Formula	Space group	Theory	Result
BaRh3Cu2 intermetallic	P6/mmm, #191	DFT (r2SCAN)	real part of the dielectric function at 633 nm -13; imaginary relative permittivity (2nk) at 633 nm 23
Fe7Co4Ga intermetallic	P-1, #2	DFT (r2SCAN)	per-atom electron population of the occupied Ga(4p) states 3.0; occupied Ga 4p band center relative to the Fermi level -4.12 eV